First-principles data

crystal; system; functional; remark; result
gaseous SBr2; -; PBE0-D3(BJ); -; "distance from the central S to the ligand Br atom 2.171 Å; IAO atomic charge at the S center 0.09 e; q_Bader(S), central atom 0.15 e"
InGaZnO4 (amorphous, low density, 4.75 g/cm³); "O atom (bonded to 2 In, 1 Ga and 1 Zn; 3.00 Å from the defect) at an O vacancy holding two H (charge 0; as two H on metals; the missing O was bonded to 2 In, 1 Ga and 1 Zn; nearest metals Zn at 2.0 Å, Ga at 2.4 Å, In at 2.5 Å, In at 2.5 Å and Ga at 3.3 Å)"; LAK on r2SCAN geometries; "such values missed their lab check; a learned potential made the glass"; ¹⁷O quadrupolar coupling constant C_Q 2.97 MHz